- Pb2CuTeO6 (I4/m, No. 87), +2% (001) biaxial strain, out-of-plane dimension fixed: DFT-PBEsol (remark: doubtful) CBM effective mass 1.75 m_0